- Sc4Mg3Au (P4/mmm): r2SCAN nearest neighbours (Sc–Au) 2.95 Å, nearest neighbours (Sc–Mg) 3.07 Å
- orthorhombic Ba<sub>3</sub>Au<sub>4</sub>Ga<sub>4</sub> (Immm, no. 71): r2SCAN states at Fermi level with spin-orbit coupling 0.62 per eV per atom
- rhombohedral LiPdF<sub>6</sub> (R-3, no. 148): HSE06 calculated band gap 0.90 eV
- tetragonal RbAg<sub>3</sub>Br<sub>4</sub> (I-42m, no. 121): r²SCAN+rVV10 formation energy -0.78 eV per atom
- MgMn3F8 (Pm-3m): r²SCAN+U volume 11.2 Å³ per atom
- tetragonal FrPuO<sub>4</sub> (P4/mmm, no. 123): r²SCAN shifted to the HSE06 gap refractive index at 589 nm (across c) 2.65, refractive index at 589 nm (along c) 2.14
- Rb2Co(SeO4)2·6H2O (P21/c): r²SCAN+U bulk modulus 26 GPa
- tetragonal Y<sub>2</sub>O<sub>2</sub>IBr (P4mm, no. 99): r²SCAN+rVV10 electron mass (in the ab plane) 2.5 m_e, electron mass (along c) 1.4 m_e
- monoclinic Ag<sub>6</sub>Sn<sub>5</sub> (C2/c, no. 15): r2SCAN resistivity times mean free path along worst axis 16.9 ×10⁻¹⁶ Ω m²
- Y6Pd5Pt (Cmmm): r2SCAN reflectance (450 nm) 34 %, reflectance (550 nm) 47 %, reflectance (633 nm) 59 %, reflectance (650 nm) 60 %
- orthorhombic Sc<sub>5</sub>ZrPt<sub>6</sub> (Immm, no. 71): r2SCAN resistivity times mean free path along worst axis 10.6 ×10⁻¹⁶ Ω m²
- monoclinic CoCl<sub>2</sub>·4H<sub>2</sub>O (P2<sub>1</sub>/c, no. 14): r²SCAN+U+rVV10 largest spin moment within a sphere 2.62 μB, best other order less best altermagnet -0.4 meV per magnetic atom